Calculations on an isolated sheet of Mo2SSe3 (No. 31) (1 layer) with r2SCAN+rVV10 (remark: doubtful) yield an E_vac − E_CBM of 4.2 eV. Calculations on the PbCdSnTe3(11-20) surface (No. 156) (6.6 Å film) with DFT (PBEsol) (remark: doubtful: the cell's symmetry or starting geometry may have kept it from a lower structure) yield an E_vac − E_CBM of 4.3 eV.